Computed values

Calculations on a bilayer of α-In2Se3-type Al2Te3 (fourfold side down) in AbBcA CbBaC stacking (sites lettered from the bottom, anions in capitals) with rev-vdW-DF2 (remark: not checked against measurements; rough, as the gap is nearly or fully closed; sensitive to the choice of valence shells) yield a stacking energy relative to AbBcA BaAcB of 0.12 meV per unit cell and a perpendicular distance between facing atomic planes of neighbouring layers of 3.422 Å.